DFT results

Calculations on H2 adsorbed on a full inhibitor layer of acetic acid (bound by AcOH + OH* → C2H3O2* + H2O; 4.1 per nm²) on amorphous MoO3 with 4.1 OH per nm² (a model of molybdenum's native oxide) (1.46 nm² cell) with ωB97M-V//r²SCAN+rVV10 (remark: r2SCAN+rVV10 missed its lab check on layers' densities and losses; one patch of a glass that a learned potential made; the reference surface relaxed to a lower form) yield a molecular E_ads, negative for exothermic adsorption of -0.07 eV.

Calculations on a full inhibitor layer of 1-hexene (bound by BuCHCH2 → BuCHCH2*) on clean Mo(110) (3.3 molecules per nm² in a 1.54 nm² surface cell) with RPBE//r²SCAN+rVV10 (remark: r2SCAN+rVV10 missed its lab check on layers' densities and losses; another form of the layer is likelier) yield a total reaction energy of the layer divided by its number of molecules of -0.37 eV.

Calculations on the reaction [C3H7O]* + MoO2Cl2 → Cl* + [C3H7O]MoO2Cl at a full inhibitor layer of isopropanol (bound by iPrOH → C3H7O* + ½ H2; 5.0 per nm²) on pristine TiN(100) (1.78 nm² surface unit cell) with rev-vdW-DF2//r²SCAN+rVV10 (remark: not checked against measurements) yield an energy of the separated products relative to the separated reactants of 0.09 eV.

Calculations on the reaction [C6H6N]* + TiBr4 → Br* + [C6H6N]TiBr3 at a full inhibitor layer of aniline (bound by aniline → C6H6N* + ½ H2; 5.4 per nm²), less one molecule per cell, on bare Cu(111) (1.48 nm² cell, gas at 10 Pa) with transition-state theory on r²SCAN+rVV10 (remark: not checked against measurements; a lower path may exist; from a constrained structure, not a true saddle; the top may be a constrained point on the way into the layer; with estimated vibrations) yield an Ea(from adsorbed state, 400 °C) in the Arrhenius rate law of 1.29 eV, a log10 of the attempt frequency for reaction from the adsorbed state in s⁻¹ at 400 °C of 12.7, a log10 of the first-order rate constant for reaction of the adsorbed species, in s⁻¹, at 400 °C of 3.1 and a log10 γ (γ = reaction probability per collision) at 400 °C of -11.6.

With transition-state theory on optB88-vdW//r²SCAN+rVV10, we obtain for (1,3-cyclohexadiene)(methylcyclopentadienyl)iridium adsorbed on amorphous SiO2 with 4.1 OH per nm² (1.45 nm² cell, gas at 10 Pa) (remark: not checked against measurements; one patch of a glass that a learned potential made; the slab has a lower form) a log10 of the fractional coverage of physisorbed or chemisorbed intact molecules in equilibrium with the gas at 250 °C, not counting reactions of -2.6.

With transition-state theory on rev-vdW-DF2//r²SCAN+rVV10, we obtain for the reaction Hf(NMe2)4 → Hf(NMe2)3* + NMe2* (Hf(NMe2)4 = tetrakis(dimethylamido)hafnium) at a full inhibitor layer of imidazole (bound by imidazole → C3H3N2* + ½ H2; 6.1 per nm²), less one molecule per cell, on clean W(110) (1.48 nm² supercell, gas pressure 10 Pa) (remark: not checked against measurements; the inhibitors move aside, over an unknown barrier; with estimated vibrations) a log10 of the first-order rate constant for reaction of the adsorbed species, in s⁻¹, at 250 °C of -18.9.

With transition-state theory on rev-vdW-DF2//r²SCAN+rVV10, we obtain for trihydrido(trimethylamine)aluminium adsorbed on a full inhibitor layer of butanethiol (bound by BuSH → C4H9S* + ½ H2; 5.7 per nm²), less one molecule per cell, on clean Ru(0001) (1.57 nm² supercell, gas pressure 10 Pa) (remark: not checked against measurements; with estimated vibrations) a log10 of the fractional coverage of physisorbed or chemisorbed intact molecules in equilibrium with the gas at 250 °C, not counting reactions of -8.8.

Calculations on H2 adsorbed on amorphous HfO2 with 6.7 OH/nm² after Ru(chd)(CO)3 → Ru(chd)(CO)2* + CO (1.19 nm² surface unit cell) with transition-state theory on HSE06-D3(BJ)//r²SCAN+rVV10 (remark: not checked against measurements; one patch of a glass that a learned potential made) yield an Arrhenius activation energy Ea,des for desorption of the intact molecule, T = 250 °C of 0.03 eV, a log10(k_des/s⁻¹) for molecular desorption at 150 °C of 12.7, a log10(k_des/s⁻¹) for molecular desorption at 250 °C of 12.8, a log10(k_des/s⁻¹) for molecular desorption at 350 °C of 12.8 and a log10(k_des/s⁻¹) for molecular desorption at 450 °C of 12.8.

Calculations on the reaction O-H* + Ru(dmbd)(CO)3 → O-Ru(CO)3(dmbd·H)* (Ru(dmbd)(CO)3 = tricarbonyl(2,3-dimethylbutadiene)ruthenium) on OH-terminated wurtzite ZnO(0001) with a bridging hydroxyl density of 5.6 nm⁻² (1.08 nm² surface unit cell) with HSE06-D3(BJ)//r²SCAN+rVV10 (remark: r2SCAN+rVV10 missed its lab check on barriers; a lower path may exist; a lower, reacted state exists; the polar slab has an unscreened field) yield a ΔE‡ (from the adsorbed state) of 1.75 eV.

With r²SCAN+rVV10, we obtain for the reaction Ru(tmm)(CO)3 → C7H5O3Ru* + H* (by C-H scission; Ru(tmm)(CO)3 = tricarbonyl(trimethylenemethane)ruthenium) at a full inhibitor layer of aniline (bound by aniline → aniline*; 1.3 per nm²), less one molecule per cell, on clean Ir(111) (1.59 nm² surface unit cell) (remark: not checked against measurements) a transition-state level, with the zero of energy at the separated reactants of -3.34 eV, a ΔE‡ (from the adsorbed state) of 0.06 eV, a ΔE‡ shift of the TS level by the inhibitor (inhibited − uninhibited, best site on each) of -0.36 eV and a reaction energy from the separated reactants to the adsorbed products of -3.84 eV.

Calculations on the reaction [C6H6N]* + InMe3 → Me* + [C6H6N]InMe2 (InMe3 = trimethylindium) at a full inhibitor layer of aniline (bound by aniline + OH* → C6H6N* + H2O; 4.5 per nm²) on amorphous Al2O3 with 7.2 OH per nm² (1.11 nm² cell) with r²SCAN+rVV10 (remark: one patch of a glass that a learned potential made; the slab has a lower form) yield a Bader atomic charge of the Al atom taking part in the reaction, at the transition state of 2.59 e, a Bader atomic charge of the N atom taking part in the reaction, at the transition state of -1.49 e, a Bader atomic charge of the In atom taking part in the reaction, at the transition state of 1.40 e and a Bader atomic charge of the C atom taking part in the reaction, at the transition state of -0.62 e.

With transition-state theory on r²SCAN+rVV10, we obtain for tetrakis(dimethylamido)hafnium adsorbed on a full inhibitor layer of bis(dimethylamino)dimethylsilane (bound by SiMe2(NMe2)2 → SiC4H12N* + C2H6N*; 1.3 per nm²), less one molecule per cell, on bare cubic TaN(100), distorted (1.54 nm² cell) (remark: not checked against measurements; its electronic state is in doubt; the ideal slab's distortion is peculiar to this cell; with estimated vibrations) an Arrhenius activation energy Ea,des for desorption of the intact molecule, T = 250 °C of 3.75 eV, a log10 of the desorption prefactor of the molecularly adsorbed species in s⁻¹ at 250 °C of 25.6, a log10(k_des/s⁻¹) for molecular desorption at 150 °C of -19.1, a log10(k_des/s⁻¹) for molecular desorption at 250 °C of -10.5 and a log10(k_des/s⁻¹) for molecular desorption at 350 °C of -4.7.